crystal, system, theory, remark, onset of the O K-edge absorption (where the cross-section reaches 0.25 Mb) [eV], centroid of the O K-edge absorption (over 528 to 548 eV) [eV], peak energy of the O K-edge absorption (1st of 2 peaks) [eV], peak energy of the O K-edge absorption (2nd of 2 peaks) [eV]
underdense amorphous InGaZnO₄ of density 5.24 g/cm³, "O atom (neighbours Ga at 1.81 Å (which has 4 O), Ga at 1.87 Å (4 O), In at 2.23 Å (6 O)), sample 3, generated by quenching, no defect introduced, smeared by 1 eV, energy axis anchored to the peak position measured for ZnO", r2SCAN with half a core hole, such values missed their lab check; a learned potential made the glass, 532.43, 538.95, 537.2, 545.9